monoclinic HfO2 (space group P21/c), Mo on Hf's site, charge +1, spin 1/2, about C1 symmetry | HSE06 hybrid DFT | total spin population on the Hf atoms 0.02 electrons | total spin population on the Mo atoms 0.83 electrons | total spin population on the O atoms 0.15 electrons